Calculated properties

amorphous In-Ga-Zn oxide (In:Ga:Zn = 3:2:1), In atom (bonded to 6 O; 3.46 Å from the defect) at an O vacancy with two H 2.1 and 4.1 Å away (charge +2; as one H on metal and a hydroxyl; the missing O was bonded to 1 In and 2 Ga; the metals nearest to the vacant site are Ga at 2.4 Å, In at 2.5 Å, Ga at 2.6 Å, In at 3.2 Å and In at 3.3 Å) / DFT (r2SCAN) (remark: such values missed their lab check, which had only other elements; a learned potential made the glass) / quadrupole coupling C_Q of ¹¹⁵In: -310 MHz / field-gradient asymmetry η: 0.40
clean W(100), one impact of a neutral 25 eV He atom, incident along the normal, on a line that passes 1.45 Å from W at the top and 1.35 Å from W 1.5 Å below the top, slab at 0 K / r2SCAN molecular dynamics (remark: the total energy wasn't well conserved; one trajectory, not a mean) / greatest recoil energy of any of the slab's W atoms: 3.50 eV
the reaction NH3* → NH2* + H* on Ir(111) precovered with 1.9 CH2CHCH2 per nm², 1.03 nm² cell / rev-vdW-DF2 (remark: this method missed its lab check on clean surfaces' barriers; any barrier to entering the layer is left out) / energy of the transition state relative to the gas-phase reactant: 0.22 eV
the reactant complex of the gas-phase ligand exchange MoHCl4 + BH3 → MoH2Cl3 + BH2Cl, doublet / ωB97X-V / Mo-Cl distance (bond that the reaction breaks): 2.26 Å / Mo-Cl Mayer bond order (bond that the reaction breaks): 1.18 / B-H distance (bond that the reaction breaks): 1.27 Å / B-H Mayer bond order (bond that the reaction breaks): 0.60 / Mo-H distance (bond that the reaction forms): 1.92 Å / Mo-H Mayer bond order (bond that the reaction forms): 0.33
rock salt GaN with Li on 12.5% of the cation sites and Ti on 25% of the cation sites, stress-free, one quasi-random Ga30Ti12Li6N48 cell / HSE06 on r2SCAN+rVV10 geometries (remark: not checked against measurements) / highest filled level relative to the wurtzite phase's (aligned at the anions): -0.05 eV / lowest empty level relative to the wurtzite phase's (aligned at the anions): -0.63 eV
non-crystalline In–Ga–Zn oxide with [In]:[Ga]:[Zn] = 2:3:1, O atom (bonded to 2 In and 2 Zn; 2.98 Å from the defect) at interstitial H (charge +1; as a hydroxyl; nearest metals Ga at 2.6 Å, In at 2.7 Å, In at 2.7 Å, Zn at 3.2 Å and Ga at 3.2 Å) / LAK on r2SCAN geometries (remark: such values missed their lab check; a learned potential made the glass; includes a lasting rearrangement of the glass) / quadrupole coupling C_Q of ¹⁷O: -1.66 MHz
H-free a-SiO_xC_y with 9 at.% C (cell composition Si42C10O64), reaction Si-C + HCl → Si-Cl + H-C of one molecule with one Si-C bond, at one 1.88 Å bond picked for a low transition state, with the attacked Si bonded to 2 O and 2 C, and the leaving C to 4 Si at angles of 87°, 109° and 139° to the bond / r2SCAN+rVV10 (remark: the glass is a bond-switching model) / zero-point correction to the energy of the molecule beside the bond before it reacts (relative to the free gas and the empty glass): 0.05 eV / zero-point correction to the reaction energy (from the free gas and the empty glass): 0.17 eV
an extra Ge atom in amorphous AlN, charge +1, Fermi level at mid-gap, mean over cells' lowest sites / r2SCAN+rVV10 on r2SCAN geometries (remark: not checked against measurements; a learned potential made the glass; charge or spin leaves the guest in some cells) / solution energy (against bulk Ge): 2.19 eV / solution energy (against a free Ge atom): -1.87 eV
thermal ALD of Co on Co(0001) from Co2(CO)8, then O3, doses: 10 Pa for 2 s then 100 Pa for 10 s, with 5 s purges / a mean-field microkinetic model on optB88-vdW//rev-vdW-DF2 (worse than guessing on published processes) (remark: this model missed its lab check; the growth of metal is probably false, as such processes give oxides; the model has no sink for the precursor's carbon, so any that stays limits growth; unlimited, CVD-like growth from an endless supply of gas) / net Co growth per cycle (100 °C): 95 atoms/nm² / net Co growth per cycle (200 °C): 46000 atoms/nm²
single Al adatom at a B-type step on Al(111) with Ni in every other edge site / r2SCAN+rVV10 (remark: this method missed its lab check on metal adatoms; the clean slab's structure differs between functionals; the added element's arrangement is assumed; one such structure, met by chance) / adsorption energy from the free atom, once it has entered or rearranged the surface: -3.772 eV
electron-induced loss of a singly charged bromine cation from gas-phase ReBr5 leaving neutral ReBr4 and 2 free electrons / CCSD(T)//ωB97X-D3(BJ) (remark: not checked against measurements) / thermochemical threshold energy at 0 K: 13.67 eV
polar orthorhombic (Pca21) Hf0.5Zr0.5O2, (011) film at -3% biaxial strain, one quasi-random Hf16Zr16O64 cell, uniform polarization reversal with oxygen crossing the cation planes, through Pbcm / DFT-LDA (remark: the same calculation in r2SCAN+rVV10 missed its lab check; real films switch at far lower fields) / intrinsic coercive field from the path's steepest slope (forward): 16.7 MV/cm / intrinsic coercive field from the path's steepest slope (backward): 18.4 MV/cm
ZrSiO4 [I41/amd], N on O's site next to P on Si's site, charge -2 / DFT (r2SCAN) (remark: such values missed their lab check) / initial-state O 1s binding-energy shift from the perfect crystal (one atom 3.5 Å from the defect's centre): -0.84 eV / initial-state O 1s binding-energy shift from the perfect crystal (one atom 3.8 Å from the defect's centre): -0.54 eV / initial-state O 1s binding-energy shift from the perfect crystal (one atom 4.4 Å from the defect's centre): -0.90 eV / initial-state O 1s binding-energy shift from the perfect crystal (one atom 4.6 Å from the defect's centre): -0.96 eV
HO2⁻-mediated cleavage of the Si-N bond of the silicon nitride cluster model Si(NHSiH3)2(NH2)-NHSiH3 in water, the O-O bond of HO2⁻ staying intact, 3 further explicit waters, etchant at 1 mol/L, associative path / ωB97M-V/SMD//B3LYP-D4 (remark: this method missed its lab check) / electronic energy of the reactant complex relative to the separated reactants: -43.2 kJ/mol / electronic energy of the first transition state relative to the separated reactants (Si-O forms): -29.1 kJ/mol / electronic energy of the first intermediate relative to the separated reactants (adduct): -50.1 kJ/mol / electronic energy of the second transition state relative to the separated reactants (H transfer): -17.5 kJ/mol / electronic energy of the second intermediate relative to the separated reactants (adduct): -30.1 kJ/mol / electronic energy of the third transition state relative to the separated reactants (Si-N breaks): -25.2 kJ/mol
(101) surface of α-cristobalite SiO2 with 4.9 Q³ silanols/nm², band of the O-H stretch of OH bonded to Al and Hf (one mode per cell) at the reacting site after the step Hf-O-H* + AlMe3 → Hf-O-AlMe2* + CH4 (earlier: HfCl4 binds at O-H and loses Cl as HCl, then H2O replaces the grafted group's Cl with OH, releasing HCl (three times)), 1.6 nm² cell / r2SCAN+rVV10 (remark: the product may have lower forms) / mean length of the stretching bonds: 0.958 Å / Cartesian force constant between the bond's two atoms (along the bond): 51.0 eV/Å²
non-crystalline In–Ga–Zn oxide with [In]:[Ga]:[Zn] = 5:1:6, O atom (bonded to 2 In and 1 Zn; to 2 In and 2 Zn without the defect; 2.82 Å from the defect) at an O vacancy (charge +2; the missing O was bonded to 1 In and 2 Zn; nearest metals In at 2.2 Å, Zn at 2.7 Å, Zn at 2.8 Å, Zn at 2.8 Å and Zn at 3.0 Å) / LAK on r2SCAN geometries (remark: such values missed their lab check; a learned potential made the glass; includes a lasting rearrangement of the glass; the sign means little, as η is near 1) / quadrupole coupling C_Q of ¹⁷O: -4.07 MHz
atomic Cl on the (110) facet of CoAl terminated by both Al and Co, precovered with 14.3 Al per square nanometre, 0.91 nm² cell / r2SCAN+rVV10//rev-vdW-DF2 (remark: the same calculation in rev-vdW-DF2 missed its lab check on clean surfaces; the slab's lower magnetic state isn't used) / adsorption energy (negative if bound): -4.30 eV / change in adsorption energy from the clean surface (positive if weaker): -0.31 eV
β-Si3N4(0001) covered with NH2 (6.0 nm⁻²) and NH (6.0 nm⁻²), band of the C-C stretch of CH bonded to two C (mixed with the bend of CH bonded to two C; the highest in wavenumber of 3 such; 2 modes per cell) at the reacting site after the step N-H* + SiPh(OMe)3 → N-SiPh(OMe)2* + MeOH, 1.5 nm² cell / r2SCAN+rVV10 (remark: the product may have lower forms) / mean length of the stretching bonds: 1.394 Å / Cartesian force constant between the bond's two atoms (along the bond): 31.9 eV/Å² / share of the named motion in the band: 70 %
non-crystalline In–Ga–Zn oxide with [In]:[Ga]:[Zn] = 1:4:1, O atom (bonded to 2 In, 1 Ga and 1 Zn; 3.67 Å from the defect) at interstitial H (charge +1; as a hydroxyl; nearest metals Ga at 2.3 Å, Ga at 2.4 Å, Ga at 2.7 Å, Ga at 3.0 Å and Ga at 3.0 Å) / LAK on r2SCAN geometries (remark: such values missed their lab check; a learned potential made the glass) / quadrupole coupling C_Q of ¹⁷O: -2.10 MHz
amorphous HfSiO4, reaction Si-O + NH3 → Si-NH2 + H-O of one molecule with one Si-O bond, mean over 3 typical bonds / r2SCAN+rVV10 (remark: barely checked against measurements; a learned potential made the glass; probably about 0.2 eV too low, to judge by coupled cluster on molecules; the search is unsure in glasses with a metal; at some sites the attacked bond doesn't fully break; the search may have missed a lower form; includes the molecule's move from another atom, where it may react more easily; at some sites a higher saddle may lie on the way) / activation barrier (from the molecule's lowest state beside the bond): 2.41 eV
H-terminated Si(110) (apart from the reaction site), band of the bend of SiH bonded to three Si (4 modes per cell) at the reacting site after the step SiHCl3(g) → SiHCl2* + Cl* (at two bonded surface atoms (bare Ge and bare Ge)), 1.3 nm² cell / DFT (PBEsol) (remark: the product may have lower forms) / harmonic wavenumber (intensity-weighted mean): 584 cm-1
a-SiOₓ (x = 1.75, Si40O70 model), reaction Si-Si + HCl → Si-Cl + H-Si of one molecule with one Si-Si bond, at one 2.3 Å bond picked for a low product, with the attacked Si bonded to 3 O and 1 Si, and the leaving Si to 3 O and 1 Si at angles of 110°, 110° and 111° to the bond / rev-vdW-DF2 on r2SCAN+rVV10 geometries (remark: the same calculation in r2SCAN+rVV10 missed its lab check on reaction energies; the glass is a bond-switching model) / reaction energy (from the free gas and the empty glass, negative if favourable): -0.72 eV
non-crystalline In–Ga–Zn oxide with [In]:[Ga]:[Zn] = 1:3:6, O atom (bonded to 4 Zn; 3.85 Å from the defect) at interstitial H (charge +1; as a hydroxyl; nearest metals Zn at 2.3 Å, Ga at 2.5 Å, Ga at 2.6 Å, Zn at 2.7 Å and Ga at 3.1 Å) / HSE06 on r2SCAN geometries (remark: such values missed their lab check; a learned potential made the glass) / quadrupole coupling C_Q of ¹⁷O: -1.06 MHz
gas-phase reaction AlH(CH3)2 + (CH3)3CNH2 → AlH((CH3)3CNH)(CH3) + CH4 / ωB97M-V//ωB97X-D3(BJ) / Eckart tunneling factor at the highest transition state (100 °C): 3.4 / Eckart tunneling factor at the highest transition state (200 °C): 2.2 / Eckart tunneling factor at the highest transition state (300 °C): 1.7 / Eckart tunneling factor at the highest transition state (400 °C): 1.5